Al6IrLa [No. 123], neutral aluminum self-interstitial (Al(i)), 32-site supercell, all Δμ = 0 relative to the elemental phases
functional: r2SCAN+SOC
formation energy: 0.55 eV

MoPt2-type Pt2W
functional: HSE06
electronic DOS in a window of about ±0.4 eV centered on the Fermi energy: 0.403 states/eV per atom